First-principles data

When monoclinic MgY₂HfO₆(010) surface (P2₁/c) (8.5 Å thick) is calculated with DFT (PBEsol), the surface energy is 1.44 J/m2.
When the (100) surface of CsHO (Pnma) (4.4 Å film) is calculated with DFT (r2SCAN), the surface energy is 0.20 J/m2.
We ran hybrid DFT (HSE06) on tetragonal Cu₈Sn(001) surface (I4/mmm) (3.7 Å thick) (remark: doubtful: it includes the strain energy of another functional's geometry) and found that its surface energy is 1.23 J/m2.
When orthorhombic MgHgZnS₃(010) surface (Imm2) (8.0 Å thick) is calculated with DFT (PBEsol), the surface energy is 0.44 J/m2.